[r²SCAN] Sr2Pd6Sn (C2/m): stiffness matrix element C44 = 25.2 GPa, stiffness matrix element C55 = 42.0 GPa, stiffness matrix element C66 = 36.7 GPa, stiffness matrix element C15 = 5.5 GPa, stiffness matrix element C25 = -4.8 GPa, stiffness matrix element C35 = 4.8 GPa
[r²SCAN] Ni₂₁Zn₂B₆ (Fm-3m): stiffness matrix element C11 = 351 GPa, stiffness matrix element C12 = 178 GPa, stiffness matrix element C44 = 97.9 GPa
[r²SCAN+SOC] TlPbGaF₆ (P312): spin splitting of the valence band = 0.00 meV, SOC-induced conduction-band spin splitting = 65 meV, conduction band spin splitting parameter α_c = 0.37 eV Å
[r²SCAN] Zr2As3Se (P4mm): optical dielectric constant (real part, 633 nm) = 9.5, imaginary permittivity ε″ at 633 nm = 20